First-principles data

PBEsol at r2SCAN's lattice run on c-elemental silicon, N_i–O_i, Cs geometry, charge q = -1 finished: O–Si separation averaged over 2 neighbours of the defect's oxygen atom (64-site supercell, single-k-point sampling) = 1.661 Å, N–Si separation averaged over 3 neighbours of the defect's nitrogen atom (64-site supercell, single-k-point sampling) = 1.745 Å
r2SCAN meta-GGA run on 4H-carborundum, Al_Si–O_C, 4H structure, charge state -1, defect point group C1 (remark: the structure may be metastable in r2SCAN) finished: average O–Si bond length over 2 bonds to the defect O = 1.733 Å, net spin magnetic moment = 0 Bohr magnetons
RPBE at r2SCAN's lattice run on beta-Si3N4 (P63/m), O on N's site next to a vacancy of Si, charge -3, Cs symmetry (remark: further local modes may be missing) finished: average O–Si bond length over 2 bonds to the defect O = 1.634 Å